First-principles data

| Formula | System | Functional | Remark | Result |
|---|---|---|---|---|
| near-interface H_i at the GaN(0001)/Al2O3 interface | in a-Al2O3, 2.0 Å from interface 2 with the N face (000-1) of GaN, relaxed with 1 O bond(s) at charge +1 and 2 Al bond(s) at charge -1 | TASK | one site in one model; a metastable level in HSE06; its depth differs with its charge; the same calculation in HSE06 missed its lab check | energy of the 0/-1 transition level relative to the valence-band edge of GaN 0.31 eV |
| V_O near the interfaces of SiO2 on polar-terminated GaN | 0.7 Å deep in a-SiO2 on Ga-face GaN (0001), interface 1 | TASK | one site in one model; the same calculation in HSE06 missed its lab check | energy of the +2/0 transition level relative to the valence-band edge of GaN 1.30 eV; energy of the 0/-1 transition level relative to the valence-band edge of GaN 2.76 eV |